Task: estimate the r2SCAN meta-GGA result for sample 3 of the Si0.5Ge0.5/amorphous Ti0.62(Si,Ge)0.38 junction with Si replaced by Sb at site 1 of plane 1 (neighbour shell of 3 Ti, 2 Ge and 1 Si).
Answer: ΔV on dopant incorporation 6.94 Å^3, energy remaining after the dopant is removed 0.00040 eV and abs(ΔV) remaining after removal of the dopant 0.069 Å^3

Task: estimate the LDA (SIESTA, on a learned potential's structure, basis: double-ζ polarised, mesh ang: 28, transmission mesh ang: 130) result for a Σ5(310) grain boundary in Cu with C in hole 1.
Answer: resistance-area product 0.61 fΩ m²